{"formula": "chalcopyrite CuGaTe2", "sg": "I-42d", "case": "elements: Cu and Ga", "xc": "r²SCANh", "lowest Cu–Ga antisite pair formation energy [eV]": 0.88}